Computed values

When V_C in T2-Al₂C₂Mg (space group P3̄m1) is calculated with HSE, the double acceptor level (2−/1−) above E_v is 2.20 eV and the double acceptor level (2−/1−) below E_c is 0.29 eV.